Calculated properties

formula, symmetry, system, functional, calculated lowest direct bandgap [eV]
NaLiY2Se4, Cm, -, HSE06@PBE, 2.495
InGaNb2S4Se4, -, nanosheet, DFT-HSE06, 0.684
GeGaSbTe4, -, "nanosheet, both in-plane lattice constants changed by +3.6%", DFT-PBE, 0.465
Sn2S3Se, Cm, -1.2% biaxial strain in the (100) plane, BLYP+D3(BJ), 0.738